Task: estimate the r²SCAN result for Hf₄LaN₆ (space group Cmcm, orthorhombic).
Answer: states at the Fermi level per eV per atom of its element (La 5d) 0.12, states at the Fermi level per eV per atom of its element (La 4f) 0.045, states at the Fermi level per eV per atom of its element (Hf 5d) 0.18 and states at the Fermi level per eV per atom of its element (N 2p) 0.029

Task: estimate the r2SCAN+rVV10 result for Tl2BiScTe4 (space group P2/m).
Answer: energy above hull 9 meV/atom, cohesive energy 3.39 eV/atom, density 7.36 g/cm³ and formation energy with spin-orbit coupling -0.639 eV/atom